DFT results

- Ni2ZnS4 (Fd-3m, no. 227): r²SCAN E_f -0.53 eV/atom